gold(III) selenide (space group C2/c, monoclinic)
functional: r2SCAN+rVV10
formation energy: 0.02 eV/atom

La3WC3 (space group Cmcm)
functional: r²SCAN
formation energy: -0.26 eV/atom

Ga2Mn2YC (space group P4/mmm, tetragonal)
functional: r²SCAN
formation energy: -0.42 eV/atom

C16H14N4O6 (space group C2/c, monoclinic)
functional: r2SCAN+rVV10
formation energy: -0.31 eV/atom

Al7Ni2Y3 (space group R-3m, rhombohedral)
functional: r²SCAN
formation energy: -0.62 eV/atom

CuCaCs2Br5 (space group Cmc2_1, orthorhombic)
functional: r2SCAN+rVV10
formation energy: -1.76 eV/atom

AgYbCeTe3 (space group Cmcm, orthorhombic)
functional: r2SCAN+rVV10
formation energy: -1.30 eV/atom

Ni3Mn (space group P6_3/mmc, hexagonal)
functional: r²SCAN
formation energy: -0.17 eV/atom

K2Ir(NH3)Cl5 (space group Pnma)
functional: r²SCAN
formation energy: -1.20 eV/atom

Al8Cr4Sm (space group I4/mmm, tetragonal)
functional: r²SCAN
formation energy: -0.31 eV/atom

MnCr2TiO6 (space group R3)
functional: r2SCAN+U
formation energy: -2.58 eV/atom

Ga3OsSc4 (space group P4/mmm, tetragonal)
functional: r²SCAN
formation energy: -0.66 eV/atom

SnRh4Y3 (space group R-3m, rhombohedral)
functional: r²SCAN
formation energy: -0.82 eV/atom

Co5NiO12 (space group P-1, triclinic)
functional: r2SCAN+U+rVV10
formation energy: -0.78 eV/atom

In3ZrY2 (space group P4/mmm, tetragonal)
functional: r²SCAN
formation energy: -0.52 eV/atom

InSb2Te (space group P4/mmm, tetragonal)
functional: r2SCAN+rVV10
formation energy: -0.14 eV/atom

Pu3PdRb2O12 (space group R-3, rhombohedral)
functional: r2SCAN+U
formation energy: -2.16 eV/atom

Ni12FeAs3 (space group P4/mmm, tetragonal)
functional: r²SCAN
formation energy: -0.12 eV/atom

PbHgGdNa (space group F-43m, cubic)
functional: r²SCAN
formation energy: -0.46 eV/atom

Al4InRhSc (space group P4/mmm, tetragonal)
functional: r²SCAN
formation energy: -0.63 eV/atom

HgLi2Br4 (space group I-4, tetragonal)
functional: r2SCAN+rVV10
formation energy: -1.19 eV/atom

MgK2S2 (space group Ibam, orthorhombic)
functional: r2SCAN+rVV10
formation energy: -1.52 eV/atom

PdBiSbO6 (space group P-31c, trigonal)
functional: r²SCAN
formation energy: -1.16 eV/atom

HfRu2IrB (space group P4/mmm)
functional: r²SCAN
formation energy: -0.65 eV/atom

Nb5Ta2Ti (space group I4/mmm, tetragonal)
functional: r²SCAN
formation energy: 0.03 eV/atom

ScCoGe (space group P-62m)
functional: r²SCAN
formation energy: -0.67 eV/atom

Nb2VGe2 (space group P4/mbm)
functional: r²SCAN
formation energy: -0.43 eV/atom

AgLa2Si2 (space group P4/mbm, tetragonal)
functional: r²SCAN
formation energy: -0.62 eV/atom

ZnIr5W4 (space group P4/mmm, tetragonal)
functional: r²SCAN
formation energy: -0.31 eV/atom

Be2(BO3)I (space group R-3c)
functional: r²SCAN
formation energy: -2.38 eV/atom

CrSc3C3 (space group Cmcm, orthorhombic)
functional: r²SCAN
formation energy: -0.53 eV/atom

RhPtO2 (space group R-3m, rhombohedral)
functional: r²SCAN
formation energy: -0.71 eV/atom